formula & system & functional & remark & result \\
\hline
gas-phase dissociative electron attachment e⁻ + AlH2(OMe) → AlH(OMe) + H⁻ & - & B2GP-PLYP-D3(BJ)//ωB97X-D3(BJ) & not checked against measurements & thermochemical threshold Eth(0 K) 3.00 eV \\
(101)-oriented α-cristobalite SiO2 with 4.9 single surface silanol groups per square nanometer & etch step (*O)3SiF + HF(g) + MeOH(g) → (*O)2SiF2 + *OH + CH3OH(g) (HF breaking the Si-O back bond, with MeOH as the proton's relay), 1.63 nm² surface cell & RPBE//r2SCAN+rVV10 & not checked against measurements; a better way to the gas may need less & energy required to desorb the volatile reaction product 0.10 eV \\